Ru4AlGe3 (Im-3m) was studied in PET-OMAD-S (machine-learned potential), where its shear sound speed (polycrystalline) equals 3.013 km s⁻¹ and its Debye temperature from elastic constants equals 423.7 K.